Computed values

Q: What does r2SCAN give for Co at the Σ3(112)[11̄0] symmetric tilt GB in fcc Cu (substitutional at Cu site, 3.19 solute atoms/nm²) (remark: the solute's site lies off the boundary plane)?
A: The shortest Co-Cu distance is 2.47 Å, the Bader charge of the Co solute is 0.22 e, the expansion normal to the boundary, relative to the clean one is 0.02 Å and the magnetic moment of the Co solute is 1.87 μB.

Q: What does HSE06 give for Al on B's site next to N on B's site in h-BN (P63/mmc) (at the measured lattice, charge -1, spin 1/2, about C1 symmetry, nucleus: N with 3 B at 1.43 to 1.48 Å, 1.48 Å from the atom with the most spin, the higher in isotropic coupling's size of 2 such) (remark: this charge is never the stable one; a lower, rearranged state exists)?
A: The net p spin on the atom (in its PAW sphere) is 0.022 electrons.